Calculated properties

According to HSE06, Tl2O [P-3m1] has an assured electron Fermi-surface complexity factor Nv*K* at the HSE06 level of 2.5, an assured m*_DOS,e (HSE06) of 0.37 m_e, a min[E_CB2(k) − E_CB1(k)] for k near the CBM (HSE06, up to 5 eV) of 2.30 eV and an average effective mass of the heavier carrier (HSE06) of 0.25 m_e.
At the HSE06 level, Zn4In2As3I5 [Amm2] shows an assured electron Fermi-surface complexity factor Nv*K* at the HSE06 level of 0.9, an assured m*_DOS,e (HSE06) of 0.18 m_e, a min[E_CB2(k) − E_CB1(k)] for k near the CBM (HSE06, up to 5 eV) of 0.93 eV and an average effective mass of the heavier carrier (HSE06) of 0.61 m_e.
At the HSE06 level, TlPbF3 [R3m] shows an assured electron Fermi-surface complexity factor Nv*K* at the HSE06 level of 3, an assured m*_DOS,e (HSE06) of 2.13 m_e, a min[E_CB2(k) − E_CB1(k)] for k near the CBM (HSE06, up to 5 eV) of 0.51 eV and a HSE06 max(m*_DOS,e, m*_DOS,h) of 2.13 m_e.